When Ag3Cd2BiO6(010) (#12) (10.1 Å film) is calculated with WC, the surface energy σ is 0.6 J/m².

We ran r²SCAN+D3(BJ) on a two-dimensional (2D) nanosheet of Hf2TiSe6 (#162) (2 layers) and found that its ionisation energy is 5.7 eV.